Calculated properties

compound	space group	case	method	remark	result	experimental value
orthorhombic Mg1 Se3 Zn2	Imm2, no. 44	+3% uniaxial strain along [001]	r2SCAN	-	length of lattice vector a 4.020 angstrom; lattice parameter b 12.07 angstrom; lattice parameter c 5.942 angstrom; crystal density 4.515 g/cm3; average nearest-neighbor distance 2.478 angstrom; shortest bond length from Se to its first coordination sphere 2.460 angstrom	-
tetragonal C14 Ge1 Sn1	P4̄m2, no. 115	+1% biaxial strain in the (001) plane, other dimensions held	PBE	-	lowest optical-branch frequency at the BZ center (negative for an imaginary mode) 218.4 cm-1; average ε∞ 7.174	-
simple cubic Ge	Pm-3m	-	PBEsol	-	compression modulus 79 GPa	Ge (Fd-3m): bulk modulus = 75.2 GPa (single crystal, 298 K, from single-crystal stiffnesses)
trigonal Al1 As1 Ga1 N1	P3m1, no. 156	on the lattice of GaAlNP	PBEsol	-	average nearest-neighbor distance 2.045 angstrom; mean distance between the arsenic site and the 4 closest atoms 2.315 angstrom	-
monoclinic Al2 As3 Ga2 P1	Cm, no. 8	-	PBEsol	doubtful: it includes the strain energy of another functional's geometry	formation energy -0.38 eV per atom	-
tetragonal Ba1 Cl6 Cs2 Pb1	P4/mmm, no. 123	at 6 GPa	HSE06@PBE	-	computed minimum direct band gap 2.857 eV	-
Al2PSb	R3m	at 2 GPa	PBE	-	lowest optical-branch frequency at the BZ center (negative for an imaginary mode) 70.68 cm-1	-
tetragonal Mn1 Ni6 Pt1	P4/mmm, no. 123	-	optB88-vdW	-	DOS within ~0.2 eV of EF 1.566 states/eV per atom; degree of spin polarisation around EF -35.78 %; largest local spin magnetic moment μ_spin 3.211 Bohr magnetons	-